Compound; Space group; Case; Theory; Remark; Result
non-crystalline Al2O3 layer over a non-crystalline In3GaZn2O8 underlayer; -; "Ga atom (bonded to 5 O at 1.85 to 2.14 Å; 3.0 Å from the defect's centre; 6.2 Å into the amorphous In3GaZn2O8 from the interface) at an O vacancy (charge +2; 6.8 Å into the amorphous In3GaZn2O8 from the interface) in a stack"; HSE06 hybrid DFT; "one small model of the interface; includes a wider rearrangement of the stack; an unsure alignment"; IAO-derived net atomic charge q(Ga) in the ground state 1.04 e
zinc blende AlAs; -; nickel replacing aluminum, neutral defect with 3 unpaired electrons, concentration 1 × 10²⁰ cm⁻³; r2SCAN + T-matrix and Boltzmann transport; "this method missed its lab check; leaves out scattering by the defect's spin or reorientation"; "lattice thermal conductivity reduction at 300 K 43 %; defect contribution to the thermal resistivity at 300 K 7.5 m K/kW"
amorphous mixed oxide of indium, gallium and zinc in the atomic proportions 4:1:1; -; O atom (neighbours Ga at 1.79 Å (which has 4 O), In at 2.05 Å (5 O), In at 2.22 Å (6 O)), defect-free quenched configuration #5, spectral broadening 1 eV, measured ZnO peak used as the energy calibration standard; LAK with a full core hole on r2SCAN geometries; "not checked against measurements; a learned potential made the glass"; "O K-edge absorption cross section at the 1st of 4 peaks 0.98 Mb; O K-edge XAS intensity at the top of peak 2 of 4 (as a cross section) 0.84 Mb; photoabsorption cross-section σ at the 3rd of 4 O K-edge peaks 0.67 Mb; O K-edge NEXAFS peak height (absolute cross section, 4th of 4 peaks) 0.43 Mb"
CF2C(O)CC(CF3)O adsorbed on Al/Cu-terminated θ-CuAl2(101); -; -; rev-vdW-DF2; -; "net atoms-in-molecules (AIM) charge of the adsorbate -2.46 e; Δφ on adsorption at 1.88 nm² per adsorbate 0.46 eV; ω_max of the adsorbate (harmonic) 1496 cm^-1"
β-Si3N4(0001) with 6.0 F and 6.0 NH per nm²; -; "surface F atom (bonded to Si, and to Al of the adsorbate; 0.1 Å above the adsorbate-free surface's top heavy atom) beside reacted AlEt3 (split into C4H10AlF (with F from the slab, on F) and C2H5 (on Si)), coverage 0.67 per nm²"; r2SCAN on r2SCAN+rVV10 geometries; other products may be lower; "ground-state q_Bader(F) -0.90 e; final-state partial charge on F from Bader analysis, including the charge of the core hole -0.10 e"
BP (F-43m) with Te on 3.12% of the P sites (1.3×10²¹ cm⁻³); -; periodic array of neutral dopants, at the undoped r2SCAN lattice, no spin-orbit coupling; LAK on r2SCAN geometries; not checked against measurements; Fermi energy above the conduction band edge for jellium doping of the pure host to the same electron density 0.297 eV
am-Ga2O3; -; "O atom (bonded to 3 Ga; 3.13 Å from the defect) at an O vacancy holding two H (charge 0; as two H on metals; the missing O was bonded to 3 Ga; nearest metals Ga at 1.6 Å, Ga at 2.0 Å, Ga at 2.1 Å, Ga at 3.0 Å and Ga at 3.6 Å)"; r2SCAN meta-GGA; "not checked against measurements; a learned potential made the glass; with the core hole its sign may differ"; "initial-state O 1s binding energy relative to the average for oxygen in the defect-free film 0.22 eV; initial-state ΔBE(O 1s) vs. the same atom without the defect 0.04 eV"
an intermediate of the gas-phase ligand exchange W(CH3)3Br2 + Al(CH3)3 → W(CH3)4Br + Al(CH3)2Br; -; doublet, with both the old and the new bonds; ωB97X-V; -; "aluminum–bromine distance for the bond that the reaction forms 2.39 Å; Al–Br Mayer BO (bond made in the reaction) 0.71"
clean m-HfO2(-111); -; "Co atom (in C11H10Co2O5; bonded to 5 C and Co) of the adsorbed product of the step CCTBA → CO* + C11H10Co2O5* (CCTBA dissociates at its Co-C bond), surface concentration Γ = 0.76 nm⁻²"; HSE06 ΔSCF on r2SCAN+rVV10 geometries; "its lab check passed, but had no case like this; its calibration, in a metal, may not carry over; the product may have lower forms; less sure for a transition metal in a compound"; Co 2p3/2 binding energy (referenced to the vacuum level of the adsorbate-free surface, calibrated to one measured line) 785.93 eV
wurtzite ZnO(10-10) face after fluorination to 11.9 F atoms per nm²; -; "F atom (in FXe; bonded to Xe) of reacted XeF2 (split into FXe (on O) and F (on Zn)), surface concentration Γ = 0.75 nm⁻²"; PBEsol ΔSCF on r2SCAN+rVV10 geometries; "not checked against measurements; the surface is metastable, as it has a lower form; other products may be lower; less sure, as electrons probably drifted into a level that the hole pulls down"; F 1s binding energy shift relative to F bonded to Xe in gas-phase XeF2 -1.52 eV
gaseous V(NMe2); -; name: (dimethylamido)vanadium; G0W0@ωB97X-D3(BJ)//ωB97X-D3(BJ); not checked against measurements; "binding energy of occupied level 7, counted from the highest, with levels of like energy grouped 13.6 eV; binding energy of occupied level 8, counted from the highest, with levels of like energy grouped 14.8 eV; binding energy of occupied level 9, counted from the highest, with levels of like energy grouped 15.2 eV; binding energy of occupied level 10, counted from the highest, with levels of like energy grouped 15.5 eV; binding energy of occupied level 11, counted from the highest, with levels of like energy grouped 19.6 eV; binding energy of occupied level 12, counted from the highest, with levels of like energy grouped 22.6 eV"
In-Zn-O in the amorphous phase (In:Zn at. ratio 1:3); -; "In atom (bonded to 5 O; 3.41 Å from the defect) at two interstitial H from a split H2 (charge 0; as one H on metal and a hydroxyl; the metals nearest to either H are Zn at 1.6 Å, Zn at 1.7 Å, Zn at 2.5 Å, Zn at 2.5 Å and In at 2.7 Å)"; HSE06 on r2SCAN geometries; "such values missed their lab check, which had only other elements; a learned potential made the glass; includes a lasting rearrangement of the glass"; indium-115 quadrupolar coupling C_Q 239 MHz
hydroxylated rutile SnO2(110) with 4.7 terminal and 4.7 bridging OH groups per nm²; -; "reaction O-GaEt2* + H2O → O-GaEt(OH)* + C2H6 (co-reactant's ligand exchange; following O-H* + GaEt3 → O-GaEt2* + C2H6; the grafted Ga is bonded to one O and one OH of the surface), periodic surface cell, 1.29 nm²"; r2SCAN+rVV10; sensitive to the slab's thickness; "ΔE_ZPE of the intrinsic activation barrier (adsorbed state → TS) -0.14 eV; ZPE contribution to the saddle-point energy relative to the separated reactants -0.04 eV; ZPE(adsorbed state before reaction) − ZPE(separated reactants) 0.10 eV; difference in zero-point energy between the separated products and the separated reactants (products minus reactants) 0.07 eV"
P-doped silica glass (PSG, atomic P/Si = 1/8, Si32P4O74 supercell); -; reaction P=O + H2 → P(H)-OH of one molecule with one P=O bond, one low-product-energy P=O bond of 1.45 Å, attacked P with 4 O neighbours, its double-bonded O with 1 P neighbours; r2SCAN+rVV10; "this method missed its lab check on reaction energies; the glass is a bond-switching model"; "ΔrG at 25 °C and gas partial pressures of 1 bar each 1.16 eV; ΔrG at 400 °C and gas partial pressures of 1 bar each 1.67 eV; ΔrG at 900 °C and gas partial pressures of 1 bar each 2.36 eV"
zinc blende SiGe; -; antimony replacing silicon paired with oxygen at an interstitial site, an ordered alloy, charge -1, atom: Sb with 4 Ge at 2.59 to 2.63 Å and 1 O at 2.63 Å, part of the defect; r2SCAN ΔSCF; "such values missed their lab check, which had only other elements; one k-point can split like atoms by about 0.3 eV"; "Sb 3d core-level binding energy shift relative to substitutional Sb on the Si site in charge state +1 -0.68 eV; initial-state contribution to the Sb 3d core-level shift relative to substitutional Sb on the Si site in charge state +1 -0.67 eV; final-state screening term in ΔEB(Sb 3d) relative to Sb_Si(q = +1) -0.01 eV"
the reaction Ru(EtCp)2* → Ru(cyclo[C(CH2CH3)CCHCHCH])(EtCp)* + H* on Ru(10-15) precovered with 5.9 NH per nm²; -; 1.69 nm² cell; harmonic transition-state theory on optB88-vdW//rev-vdW-DF2; "the same calculation in rev-vdW-DF2 missed its lab check on clean surfaces' barriers; the layer rearranges into a higher form than its reference, and a lower one may exist; the search may have missed a lower arrangement of the layer; the barrier may be too low, as DFT didn't follow the whole path; may be too fast, as any rise to the separated fragments isn't counted"; log10 of the reactive sticking coefficient at 300 °C, neglecting site blocking by the layer 0.0
Ga-Zn-O in the amorphous phase (Ga:Zn at. ratio 1:2); -; "O atom (bonded to 1 Ga and 3 Zn; 3.90 Å from the defect) at interstitial H (charge -1; as a hydroxyl; nearest metals Zn at 2.5 Å, Ga at 2.5 Å, Zn at 2.6 Å, Zn at 2.7 Å and Zn at 3.0 Å)"; LAK on r2SCAN geometries; "such values missed their lab check; a learned potential made the glass; metals trap two of the electrons, and in HSE06 such forms are almost never as stable as charge +1; includes a lasting rearrangement of the glass"; C_Q(¹⁷O) 3.06 MHz
H atom on the mixed Al/Ni-terminated NiAl(110) surface bearing 4.9 Al(CH3)/nm²; -; cell cross-section 1.64 nm^2; rev-vdW-DF2; -; "shortest adsorbate-to-substrate H–Ni bond distance 1.71 Å; shortest adsorbate-to-substrate H–Al bond distance 2.02 Å"
reaction Rh(hfac)(CO)2* → Rh(CO)2* + hfac* on Rh(111) precovered with 15.9 Zn per nm²; -; 1.57 nm² cell, hfac: hexafluoroacetylacetonate; harmonic transition-state theory on optB88-vdW//rev-vdW-DF2; "the same calculation in rev-vdW-DF2 missed its lab check on clean surfaces' barriers; may be too fast, as any rise to the separated fragments isn't counted"; "log10(kf/s⁻¹) at 200 °C 9.4; log10(kf/s⁻¹) at 300 °C 10.2; log10(kf/s⁻¹) at 400 °C 10.7; log10 of the fraction of gas-phase collisions with the surface that lead to reaction at 300 °C 0.0"
clean monoclinic ZrO2(-111) surface; -; "band of the antisymmetric C-H stretch of CH3 bonded to N (the higher in wavenumber of 2 such; one mode per cell) at the reacting site after the step SiMe3(NMe2) → SiMe3* + NMe2*, supercell cross-section 1.3 nm²"; DFT (PBEsol); "not checked against measurements; the product may have lower forms; rough, from few k-points"; integrated IR absorption intensity per cell, summed over both in-plane polarisations 31 km/mol
HF2⁻-mediated Sn–O bond breaking with NH4⁺ participation in the SnO2 model compound Sn(OH)3-OSn(OH)3 in water; -; reactants plus 3 explicit H2O, preformed etchant complex conc. 1 M, incoming group attaches to the metal first; r2SCAN-D4/SMD//B3LYP-D4; "this method missed its lab check; includes the metal's uptake of water; the metal may hold too few waters; forms with a further bridge, which can be much lower, were left out"; "reactant-complex free energy at 25 °C, referenced to the free reactants -100.2 kJ mol⁻¹; ΔG_TS1 referenced to the separate reactants (Sn–F bond making and H transfer, T = 25 °C) -92.5 kJ mol⁻¹; free energy of intermediate 1 (bond not yet cleaved, new ligand other than water bound to the metal) at 25 °C with respect to the separated reactants -141.0 kJ mol⁻¹; Gibbs energy at 25 °C of the second transition state, where the tin–fluorine bond forms, referenced to infinitely separated reactants -101.7 kJ mol⁻¹; free energy of intermediate 2, with the bond unbroken and a new non-aqua ligand on the metal centre, relative to the isolated reactants at 25 °C -162.5 kJ mol⁻¹; Gibbs free energy of TS3 (Sn-O bond cleavage) relative to the separated reactants at 25 °C -108.8 kJ mol⁻¹"
transition state of the gas-phase protolysis Ta((CH3)3CN)(N(CH3)2)3 + N2H4 → Ta((CH3)3CN)(N(CH3)2)2(NH2NH) + HN(CH3)2; -; reaction path with 2S+1 = 1; ωB97X-D3(BJ); -; "d(H–N) of the forming bond 1.40 Å; MBO(H···N) for the bond being formed 0.35"
α-cristobalite SiO2(101) slab bearing 4.9 single silanols (≡Si-OH) per square nanometer of surface; -; band of the antisymmetric deformation of CH3 bonded to Al (4 modes per cell) at the reacting site after the step O-SiMe3* + AlMe3 → O-AlMe2* + SiMe4 (earlier: SiMe3(NMe2) binds at O-H and loses NMe2 as HNMe2), supercell cross-section 1.6 nm²; DFT (PBEsol); "not checked against measurements; the product may have lower forms; rough, from few k-points"; integrated IR absorption intensity per cell, summed over both in-plane polarisations 11 km/mol
wurtzite GaN; P63mc; Mg on Ga's site next to a vacancy of N, net spin 0 μB at charge +2 and 1 μB at charge +1; HISS; "one charge is never the lowest (negative U); such values missed their lab check"; "vertical luminescence energy for conduction-band electron capture, initial defect charge +2 1.74 eV; Franck-Condon photoionization energy for electron release from charge +1 3.74 eV; vertical emission energy for recombination of a valence band hole with the defect in charge state +1 0.31 eV; vertical valence-band-to-defect transition energy, initial charge +2 2.31 eV"
Al2MgO4 spinel; Fd-3m, cubic; antimony replacing magnesium; DD-RSH-CAM; -; "max. stable charge state q 3 e; minimum stable charge q_min -1 e"
corundum (Al2O3); -; hafnium replacing aluminum paired with hafnium replacing aluminum, minimum-energy configuration at every charge state; DD-r2SCAN; "the spin is unsure; not checked against measurements"; defect relaxation volume for q = 0 23.3 Å3
atomic B at the Si-terminated tetragonal WSi2(112) surface; -; B at its most stable site, 1.2 atoms/nm²; rev-vdW-DF2; metastable, as a structure with a displaced host atom lies lower; "B vib. freq. (fixed host, min. of 3 modes) 403 cm^-1; B local vibrational mode (LVM) frequency, middle of three, host frozen 510 cm^-1; frozen-host frequency of the hardest of the three vibrational modes of the boron atom 721 cm^-1"
wz-CdSe (P6_3mc) with 1.39% Al substitution on the Cd sublattice, 2.4×10²⁰ cm⁻³; -; non-SOC calculation, ordered array of charge-neutral dopants, undoped r2SCAN+rVV10 cell parameters; TASK on r2SCAN geometries; not checked against measurements; computed intrinsic band gap of the host material 2.083 eV
thermal ALD of MoSi2 on Mo/Si-terminated tetragonal MoSi2(110) from MoO2Br2, then SiH4; -; doses: 10 Pa for 2 s then 100 Pa for 10 s, with 5 s purges; a mean-field microkinetic model on r2SCAN+rVV10//rev-vdW-DF2 (worse than guessing on published processes); "this model missed its lab check; some by-products' volatility is assumed; no growth of MoSi2, with solid SiO2 favoured; that may be false, as this functional puts deposition too far uphill"; "net growth per cycle (GPC) of Mo at 100 °C 0.00 atoms/nm²; net growth per cycle (GPC) of Si at 100 °C 0.00 atoms/nm²; net growth per cycle (GPC) of Mo at 300 °C 0.00 atoms/nm²; net growth per cycle (GPC) of Si at 300 °C 0.00 atoms/nm²; net growth per cycle (GPC) of Mo at 400 °C 0.00 atoms/nm²; net growth per cycle (GPC) of Si at 400 °C 0.00 atoms/nm²"
In-Zn-O in the amorphous phase (In:Zn at. ratio 5:1); -; In atom (bonded to 6 O at 2.16 to 2.32 Å), undefected host, quenched structure no. 5; LAK on r2SCAN geometries; "such values missed their lab check, which had only other elements; a learned potential made the glass; the sign means little, as η is near 1"; indium-115 quadrupolar coupling C_Q -120 MHz
diamond (C); -; substitutional yttrium, charge state +1; r2SCAN meta-GGA; "rough, as its electronic state depends on the k-points; rough, as a distortion around the defect is nearly unstable; its structure depends on the supercell's size"; "on-site spring constant k_min of yttrium in the most compliant direction 21.1 eV/Å²; intermediate principal value of the onsite force-constant tensor Φii of the yttrium atom 22.3 eV/Å²; maximum principal value of the onsite force-constant tensor Φii of the yttrium atom 61.7 eV/Å²"
SiO2 on Si0.75Ge0.25(001) strained to the silicon lattice; -; Si dangling bond (backed by two Si and one Ge, a model of the Pb1 centre) near the interface, 1.0 Å into the Si0.75Ge0.25 from interface 1, total charge 0, reaction: Si• + NH3 → Si-NH2 + H; r2SCAN meta-GGA; "one path at one site in one model; the bonds that change differ from those named; the released atom ends up bonded, not free; only H's modes are counted; not checked against measurements"; "ZPE correction to the forward barrier (H) -0.195 eV; ZPE(TS) − ZPE(initial state), D isotope -0.138 eV; ΔZPE‡_rev (H) -0.077 eV; change in reverse barrier height due to zero-point energy, D case -0.054 eV; reaction-energy shift from zero-point motion for ¹H -0.119 eV; ZPE correction to ΔE_rxn with D in place of H -0.084 eV"